Simulation summary

Compound & System & Theory & Remark & Result \\
\hline
reaction Ru(Me-amd)2(CO)2* + O* → Ru(Me-amd)2(CO)* + CO2* on Ru(0001) & Me-amd: N,N'-dimethylacetamidinate & harmonic transition-state theory on rev-vdW-DF2 & this method missed its lab check on barriers; only an estimate, as no saddle converged & log10 k$_{fwd}$ (s⁻¹ per site, unit coverages) at 200 °C -0.3; log10 k$_{fwd}$ (s⁻¹ per site, unit coverages) at 300 °C 1.9; log10 k$_{fwd}$ (s⁻¹ per site, unit coverages) at 400 °C 3.5; common logarithm of the rate constant of the back reaction in s⁻¹ per site, at 300 °C and unit coverages 3.6 \\
reaction cyclo[C(CCH)CCHCHCHCH]* → cyclo[C(C)CCHCHCHCH]* + CH* on Mo(110) precovered with 10.7 O per nm² & 1.12 nm² surface supercell & harmonic transition-state theory on RPBE//rev-vdW-DF2 & the layer rearranges into a higher form than its reference, and a lower one may exist; the layer has a lower arrangement that the search missed; the barrier may be too high, as the path starts above the reactants' lowest state & log10(k$_{f}$/s⁻¹) at 200 °C -5.5; log10(k$_{f}$/s⁻¹) at 300 °C -2.3; log10(k$_{f}$/s⁻¹) at 400 °C -0.1 \\
surface reaction CCO_ads → CO_ads + C$_{ads}$ over Rh(211) & - & harmonic transition-state theory on optB88-vdW//rev-vdW-DF2 & the same calculation in rev-vdW-DF2 missed its lab check on barriers & log10(k$_{f}$/s⁻¹) at 200 °C 8.7; log10(k$_{f}$/s⁻¹) at 300 °C 9.5; log10(k$_{f}$/s⁻¹) at 400 °C 10.1; common logarithm of the rate constant of the back reaction in s⁻¹ per site, at 300 °C and unit coverages 0.9 \\
CHCHCHCHC* dissociation into CHCHCHC* and CH* on Ir(111) & - & harmonic transition-state theory on r2SCAN+rVV10//rev-vdW-DF2 & the same calculation in rev-vdW-DF2 missed its lab check on barriers & log10(k$_{f}$/s⁻¹) at 200 °C 1.5; log10(k$_{f}$/s⁻¹) at 300 °C 3.6; log10(k$_{f}$/s⁻¹) at 400 °C 5.1; common logarithm of the rate constant of the back reaction in s⁻¹ per site, at 300 °C and unit coverages 1.7 \\